First-principles data

Within DFT-HSE06, La3Al5S12 in Ia-3d is found to have a calculated direct band gap of 2.95 eV and a calculated band gap in the presence of spin-orbit coupling of 2.92 eV.